First-principles data

CuAu2NbSe4 [P-42m], V_Cu^{0} center, Cu-rich / r2SCAN+rVV10 / energy of formation 0.67 eV